First-principles data

## tausonite (strontium titanate), platinum atom occupying a strontium lattice site (PtSr)
r²SCAN results
remark: this charge state isn't settled
distance from the Pt atom to its nearest neighbour, O (charge 0): 2.03 Å
displacement of the Pt atom from the lattice site (charge 0): 1.55 Å

## ferroelectric LiNbO3 (R3c), Pt on Nb's site
DD-RSH-CAM results
remark: this charge state isn't settled
distance from the Pt atom to its nearest neighbour, O (charge +1): 1.93 Å
displacement of the Pt atom from the lattice site (charge +1): 0.23 Å
distance from the Pt atom to its nearest neighbour, O (charge 0): 1.92 Å
displacement of the Pt atom from the lattice site (charge 0): 0.19 Å
distance from the Pt atom to its nearest neighbour, O (charge -1): 1.98 Å
displacement of the Pt atom from the lattice site (charge -1): 0.17 Å

## ceria (CeO2) (Fm-3m), interstitial Pt
r²SCAN results
distance from the Pt atom to its nearest neighbour, O (charge +6): 2.11 Å
distance from the Pt atom to its nearest neighbour, O (charge +4): 2.06 Å
distance from the Pt atom to its nearest neighbour, O (charge +2): 2.05 Å

## α-quartz germanium dioxide, platinum atom occupying a germanium lattice site (PtGe)
r²SCAN results
distance from the Pt atom to its nearest neighbour, O (charge +3): 1.83 Å
displacement of the Pt atom from the lattice site (charge +3): 1.09 Å
distance from the Pt atom to its nearest neighbour, O (charge 0): 1.94 Å
displacement of the Pt atom from the lattice site (charge 0): 0.16 Å
distance from the Pt atom to its nearest neighbour, O (charge -1): 1.97 Å
displacement of the Pt atom from the lattice site (charge -1): 0.23 Å